Simulation summary

We ran PET-OMat-S (machine-learned potential) on ZrRuTe [F-43m] and found that its formation energy from the elements is -0.68 eV/atom.